First-principles data

## CsYMnCl6 in P-31c
DFT-r2SCAN results
remark: doubtful
hole effective mass (harmonic mean over directions): 4.770 m0

## C3H5AuClN in P2_1/m, P = 0.5 GPa
HSE06+D3(BJ) results
calculated minimum direct band gap: 4.766 eV

## Sn3Cu7Au2 in P3m1
DFT-r2SCAN results
average DOS within approximately ±0.4 eV of the Fermi level: 0.316 states/eV per atom

## Sn3NiAu3 in R-3
PET-OMat-S (machine-learned potential) results
formation energy: -0.07 eV atom⁻¹